Simulation summary

Al₂BP₂As(112̄0) (P3m1), 5.5 Å slab; hybrid DFT (HSE06); electron affinity (EA) 5.1 eV
Ta₄Ba₅O₁₅ (P3̄m1); hybrid DFT (HSE06); ΔEf -3.2 eV/atom
Pb₄SnSe₅S (C2/m); DFT (r2SCAN); mean separation ⟨d⟩ between tin and its 6 closest neighbors 2.821 Å; mean separation ⟨d⟩ between lead and its 6 closest neighbors 3.043 Å
InCd₆CuO₈ (P4̄2m), neutral O vacancy defect (next to 3 Cd and 1 Cu), 32-atom host supercell; DFT (r2SCAN) (remark: doubtful: it relaxed to a cell whose proportions differ from the given one's by over 8%); DOS within ~0.4 eV of EF 0.118 states/eV per atom; near-EF spin polarization -31.60 %; total spin magnetic moment of the cell 0.635 μB; maximum atom-resolved spin moment 0.487 μB
yttria, (001) thin film, about 13 Å thick, with scandium in place of the outermost yttrium; v2-sregTM; computed direct gap Eg,dir 3.553 eV
Rb₆TeSF₂ (Fm3̄m); B3PW91; computed band gap 3.3 eV
magnesium sulphide(101) (P4₂/mnm), 10.5 Å slab; revTPSS (remark: doubtful: it includes the strain energy of another functional's geometry); surface energy γ 0.6 J m-2
Ag₂Au(100) (Immm), 8.5 Å slab; WC; computed band gap 0.0 eV
Zn₂Ir₂LaB (P4/mmm), Sr substitutional on La, 1 out of 4; DFT-LDA; DOS within ~0.4 eV of EF 0.295 states/eV per atom
Ba2Cu2TeSe2 (P-1); DFT (PBEsol) (remark: doubtful: it relaxed to a cell whose proportions differ from the given one's by over 8%); V/N 28 Å^3/atom
MoTa₂Ti(010) (Immm), 4.6 Å slab; MS-B86bl; DOS within ~0.2 eV of EF 1.511 states/eV per atom
CuK₂Sb (Cmcm), Ba substitutional on K, 1 out of 16; DFT (r2SCAN); length of lattice vector a 10.50 Å; b 7.946 Å; cell parameter along the c axis 6.237 Å; mean dopant-site bond length (CN = 15) 3.853 Å; ΔV/V (per-atom volumes) 0.059 %